Computed values

formula, system, functional, remark, spin density integrated over the atom's Voronoi cell [electrons]
diamond cubic silicon, "Au(Si)-H(i), charge 0, spin 1, about Cs symmetry, nucleus: Si with 4 Si at 2.35 to 2.36 Å, 3.77 Å from the atom with the most spin, mean of 2 alike", PBEsol on HSE06 geometries, the ground state is unsure, 0.039